Task: estimate the a constant relaxation time in r2SCAN with spin-orbit coupling result for Sr5Pb3 (No. 140) (temperature: 300).
Answer: intrinsic (undoped) thermoelectric power at 300 K -12 uV/K